{"compound": "Cu4TiS4", "space_group": "I-42m", "method": "hybrid DFT (HSE06)", "theoretical minimum direct energy gap [eV]": 2.74}
{"compound": "CsRbPb2F6", "space_group": "Amm2", "method": "hybrid DFT (HSE06)", "theoretical minimum direct energy gap [eV]": 4.82}
{"compound": "rubidium thiocyanate", "space_group": "R3m", "method": "hybrid DFT (HSE06)", "theoretical minimum direct energy gap [eV]": 5.48}
{"compound": "NaTlSe", "space_group": "F-43m", "method": "hybrid DFT (HSE06)", "theoretical minimum direct energy gap [eV]": 1.47}
{"compound": "dipotassium dimolybdate", "space_group": "P-1", "method": "hybrid DFT (HSE06)", "theoretical minimum direct energy gap [eV]": 4.87}
{"compound": "CuGa2Si2As5", "space_group": "C2", "method": "hybrid DFT (HSE06)", "theoretical minimum direct energy gap [eV]": 1.16, "density [g/cm^3]": 4.89, "E_compound − E_competing phases [meV/atom]": 17}
{"compound": "Ge2SCl2", "space_group": "Cmcm", "method": "hybrid DFT (HSE06)", "theoretical minimum direct energy gap [eV]": 1.27}
{"compound": "VO2F", "space_group": "Ima2", "method": "r2SCAN+rVV10", "theoretical minimum direct energy gap [eV]": 1.50}